{"compound": "tetragonal RbMnSe₂", "space_group": "I4̄m2", "method": "r2SCAN+rVV10", "imaginary dielectric function ε2 (interband only) at 0.5 eV": 20, "imaginary dielectric function ε2 (interband only) at 0.75 eV": 5.6, "imaginary dielectric function ε2 (interband only) at 1 eV": 3.1, "imaginary dielectric function ε2 (interband only) at 1.25 eV": 1.8, "imaginary dielectric function ε2 (interband only) at 1.5 eV": 1.3, "imaginary dielectric function ε2 (interband only) at 2 eV": 0.48}